First-principles data

Task: estimate the r2SCAN result for hexagonal WRe2Os2C (space group P-6m2).
Answer: formation energy 0.00 eV/atom

Task: estimate the r2SCAN result for Mn3Pd (space group Pmmn).
Answer: formation energy -0.28 eV/atom

Task: estimate the r2SCAN result for orthorhombic Ba3FeWN5 (space group Pnma).
Answer: formation energy -0.79 eV/atom

Task: estimate the r2SCAN result for Cu2ZnGe2 (space group P3m1).
Answer: formation energy -0.03 eV/atom